When (NH4)2SiF6 (Fm-3m) is calculated with rev-vdW-DF2, the net magnetic moment is 0.00 μB per atom.
We ran r²SCAN+rVV10 on Cl6InKTh (P-6) and found that its net magnetic moment is 0.00 μB per atom.
We ran r²SCANh on CrO4W (Cmmm) and found that its net magnetic moment is 0.00 μB per atom.
When ThNiZn12 (Fm-3c) is calculated with DFT (LDA), the net magnetic moment is 0.00 μB per atom.
We ran DFT (r2SCAN) on Be2PH (R-3m) and found that its net magnetic moment is 0.00 μB per atom.
We ran DFT (r2SCAN) on BMg2 (P-3m1) and found that its net magnetic moment is 0.00 μB per atom.
We ran r²SCAN+rVV10 on CsYCd2Te4 (C2/m) and found that its net magnetic moment is 0.00 μB per atom.
We ran DFT (r2SCAN) on B12Sc (I-42m) and found that its net magnetic moment is 0.00 μB per atom.
We ran r²SCAN+rVV10 on Ca6GeS12Sn2Sr3 (P3m1) and found that its net magnetic moment is 0.00 μB per atom.
We ran r²SCAN+rVV10 on CrCuS2 (R-3m) and found that its net magnetic moment is 0.00 μB per atom.
We ran DFT (r2SCAN) on C2Li4LuO4Sc3 (R3m) and found that its net magnetic moment is 0.00 μB per atom.
When ordered MgSn0.5Ge0.5N2 (Pmn21) is calculated with hybrid DFT (HSE06), the net magnetic moment is 0.00 μB per atom.
When C3Y2 (I-43d) is calculated with DFT (r2SCAN), the net magnetic moment is 0.00 μB per atom.
When arsenopyrite-type AsFeSe is calculated with r²SCAN+rVV10, the net magnetic moment is 0.00 μB per atom.
We ran DFT (r2SCAN) on Be2CrTe3 (P2/m) and found that its net magnetic moment is 0.00 μB per atom.
When O2Ti3 (R-3c) is calculated with DFT (r2SCAN), the net magnetic moment is 0.00 μB per atom.
When SrAl2Bi2 (R-3m) is calculated with HSE06+D3, the net magnetic moment is 0.00 μB per atom.
When NaPrS2 (P4/mmm) is calculated with r²SCAN+rVV10 (remark: 4f moments left out), the net magnetic moment is 0.00 μB per atom.
We ran DFT (r2SCAN) on Mg2Sb2Te5 (P-3m1) and found that its net magnetic moment is 0.00 μB per atom.
We ran DFT (r2SCAN) on Pb4Sn2SbAsO13 (C2) and found that its net magnetic moment is 0.00 μB per atom.
When LiAu2 (R-3m) is calculated with rev-vdW-DF2, the net magnetic moment is 0.00 μB per atom.
When Au (I-43d) is calculated with DFT (r2SCAN), the net magnetic moment is 0.00 μB per atom.
We ran DFT (r2SCAN) on NaPd4Sn4 (I4/m) and found that its net magnetic moment is 0.00 μB per atom.
We ran DFT (r2SCAN) on Mo2PSi (P-6m2) and found that its net magnetic moment is 0.00 μB per atom.